First-principles data

Task: estimate the transition-state theory on rev-vdW-DF2//r2SCAN+rVV10 result for the reaction CH3* + H* → CH4(g) (recombinative desorption) at two bonded surface atoms (Al-CH3 and Sb-H) on otherwise bare AlSb(110) (surface supercell of 1.61 nm²) (remark: r2SCAN+rVV10 missed its lab check on barriers).
Answer: log10 of k in 1/s for the activated step at a temperature of 400 °C 4.4, log10 of k in 1/s for the activated step at a temperature of 550 °C 5.9 and log10 of k in 1/s for the activated step at a temperature of 700 °C 7.0